Computed values

formula  space group  system  method  remark  result
lead sesquioxide (Pb2O3)  No. 63  -  HSE06 + SOC  -  conductivity-to-relaxation-time ratio (undoped, a direction, 900 K) 8.9e-05 ×10¹⁸ per Ω m s; intrinsic σ/τ along b at 900 K 9.1e-05 ×10¹⁸ per Ω m s; σ_cc/τ at zero doping and T = 900 K 8.1e-05 ×10¹⁸ per Ω m s
Er2OS2  No. 14  -  r2SCAN  -  m_pol (holes) 1.6 m0
alpha-quartz silicon dioxide  -  Al_Si–C_O center  HSE06  -  metastable (2+/+) CTL above the VBM 1.92 eV; metastable (2+/+) CTL below the CBM 5.89 eV
TiTaFe4  No. 164  -  r2SCAN + SOC  -  orbital moment μ_L of Ta for spins parallel to the c axis 0.026 μB; Ta orbital moment for magnetization along the a axis 0.020 μB
Sr2PtIrO6  No. 12  -  r2SCAN  -  electric field gradient V_zz at Ir -21.1 ×10²¹ V/m²; η_Q(Ir) 0.03
GeSb2Se4  No. 166  hole carriers  r2SCAN + SOC  The undoped crystal's own electrons and holes change the coefficient by 10 μV/K or more up to 10¹⁹ per cm³ at 600 K and up to 10¹⁹ at 900 K, and the second set's often at heavier doping and lower temperature too. Those values hang on the gap, and on giving electrons and holes the same relaxation time. r2SCAN usually makes a gap too narrow. HSE06 gives these bands a gap of 0.30 eV  maximum S²σ/τ at 900 K 86 ×10¹⁰ W/(m K² s)
Ba3AuP  No. 11  197Au Mössbauer spectrum  r2SCAN+rVV10  -  quadrupolar splitting for Au 1.42 mm/s; electric field gradient V_zz at Au 12.5 ×10²¹ V/m²; η_Q(Au) 0.64
K2Na2IrO4  No. 14  193Ir Mössbauer spectrum  r2SCAN  -  quadrupolar splitting for Ir 8.17 mm/s; electric field gradient V_zz at Ir 53.0 ×10²¹ V/m²; η_Q(Ir) 0.07
calcium metagermanate garnet  -  Cr_Ge, 4a (0, 0.25, 0.12), allowed μ_i giving the lowest defect ΔH_f  r2SCAN with HSE06 band edges  further charges may be stable  defect formation energy E^f for a mid-gap Fermi level 0.45 eV
Ba2HgO2At2  No. 12  -  r2SCAN+rVV10  -  absolute value of eQV_zz/h at the mercury nucleus 602 MHz; max. NQR freq. (Hg) 302 MHz
single-layer WS2 in contact with IrTe2  -  -  r2SCAN+rVV10 with HSE06 band edges  this method failed a lab check: a barrier's change between two contacts, against spectra  n-SBH 0.998 eV; p-SBH 1.069 eV
Hf4FeCu  No. 123  -  r2SCAN + SOC  -  magnetic anisotropy energy density 2.80 MJ/m³; magnetic anisotropy ΔE 1.9 meV per magnetic atom
alpha-Al2O3  R-3c  Cl on O's site next to La on Al's site  r2SCAN  -  (2+/+) CTL above the VBM -0.01 eV
MnPd9Sn2  No. 123  -  r2SCAN + SOC  -  orbital moment μ_L of Mn for spins parallel to the c axis 0.015 μB; Mn orbital moment for magnetization along the a axis 0.015 μB
ordered Sc0.5Al0.5N  No. 26  hole carriers  PBEsol on HSE06 bands  -  300 K drift mobility 27 cm2/V·s; μ_w (300 K) 57 cm2/V·s; D(300 K) 0.70 cm²/s; transport relaxation time τ at room temperature 21 fs; acoustic phonon contribution to resistivity (to the nearest 5%) 35; calculated maximum power factor S²σ at room temperature 8.1 μW/(cm K²)
Mg4AuGe  No. 123  -  r2SCAN  -  electric field gradient V_zz at Au -7.15 ×10²¹ V/m²; η_Q(Au) 0.00
AuTe2F  No. 8  -  r2SCAN+rVV10  -  electric field gradient V_zz at Au 31.1 ×10²¹ V/m²; η_Q(Au) 0.24; absolute value of eQV_zz/h at the gold nucleus 411 MHz; max. NQR freq. (Au) 207 MHz
Y4NiSb  P21/m  -  r2SCAN  -  electric field gradient V_zz at Sb -10.1 ×10²¹ V/m²; η_Q(Sb) 0.04
PdAuGa4  No. 141  -  r2SCAN  -  absolute value of eQV_zz/h at the gold nucleus 24.2 MHz; max. NQR freq. (Au) 12.1 MHz
BaMg2Si2O7  No. 15  absolute temperature 300 K  r2SCAN  -  mode-heat-capacity-weighted average anharmonic linewidth as a percentage of frequency 3.3
LaCo2Ga  No. 166  -  r2SCAN + SOC  -  orbital moment μ_L of Ga for spins parallel to the c axis -0.003 μB; Ga orbital moment for magnetization along the a axis 0.004 μB
HgHfS2  R3m  -  r2SCAN+rVV10  -  electric field gradient V_zz at Hg 4.04 ×10²¹ V/m²; η_Q(Hg) 0.00; absolute value of eQV_zz/h at the mercury nucleus 37.8 MHz; max. NQR freq. (Hg) 18.9 MHz; electric field gradient V_zz at Hf -2.56 ×10²¹ V/m²
Tl3Mg2NpSe6  No. 12  -  HSE06  -  calculated bandgap energy 0.38 eV
natrotantite (Na2Ta4O11)  -  W_Ta, 6b position, fractional coordinates 0, 0, 0, optimal growth conditions for forming the defect  r2SCAN with HSE06 band edges  -  defect formation energy E^f for a mid-gap Fermi level -0.84 eV
YCuTe2  P3m1  interstitial H  HSE06  -  (+/-) CTL above the VBM 0.24 eV; (+/-) CTL below the CBM 0.89 eV
Mn2Bi3  No. 167  -  r2SCAN + SOC  -  magnetic anisotropy energy density -3.18 MJ/m³; magnetic anisotropy ΔE -1.3 meV per magnetic atom
TeSe  No. 1  conduction electrons  r2SCAN + SOC  The undoped crystal's own electrons and holes change the coefficient by 10 μV/K or more up to 10¹⁸ per cm³ at 600 K and up to 10¹⁹ at 900 K, and the second set's often at heavier doping and lower temperature too. Those values hang on the gap, and on giving electrons and holes the same relaxation time. r2SCAN usually makes a gap too narrow. HSE06 gives these bands a gap of 0.86 eV  maximum S²σ/τ at room temperature 13 ×10¹⁰ W/(m K² s); maximum S²σ/τ at 600 K 40 ×10¹⁰ W/(m K² s); maximum S²σ/τ at 900 K 67 ×10¹⁰ W/(m K² s)
CaAuZn  No. 62  197Au Mössbauer spectrum  r2SCAN  -  quadrupolar splitting for Au 1.69 mm/s; electric field gradient V_zz at Au 15.8 ×10²¹ V/m²; η_Q(Au) 0.21
Ta2VSe2S4  No. 160  -  r2SCAN + SOC  -  orbital moment μ_L of V for spins parallel to the c axis -0.011 μB; V orbital moment for magnetization along the a axis 0.005 μB
La6CuAg  No. 139  -  r2SCAN  -  V/N 32.2 Å³ per atom
V12IrGa3  No. 47  193Ir Mössbauer spectrum  r2SCAN  -  quadrupolar splitting for Ir 0.37 mm/s; electric field gradient V_zz at Ir 2.41 ×10²¹ V/m²; η_Q(Ir) 0.19
Bi2Te2Se on antimonene  -  -  r2SCAN+rVV10 with HSE06 band edges  unreliable, as it has next to no gap; this method failed a lab check: barrier for holes  valence band offset of antimonene with respect to Bi2Te2Se 0.659 eV